BiTaTe4 (space group P2/m) by PBE+D3(BJ) -> volume 30 Å³ per atom
CoNi$_{2}$Si$_{6}$ (space group No. 139), +1% [100] uniaxial strain by PBE -> volume 13 Å³ per atom